When CsLiH4SO5 [Cm, No. 8] (biaxial ε_∥ = -3%, (001) plane) is calculated with DFT-PBE, the total (electronic + ionic) dielectric constant is 6.0.

When an isolated sheet of ordered WSe1.5S0.5 (both in-plane lattice constants changed by +1%) is calculated with PET-OMAD-S (machine-learned potential) (remark: without LO-TO splitting), the maximum zone-center phonon frequency (no LO-TO splitting) is 385 cm⁻¹.

When In2GaSb2P [Imm2, No. 44] is calculated with DFT-PBEsol, the mean atomic volume is 29.3 Å3/atom.

When LaSnAlTiO6 [F-43m, No. 216] (-1% uniaxial deformation along [111]) is calculated with DFT-PBE, the mean atomic volume is 11.6 Å3/atom.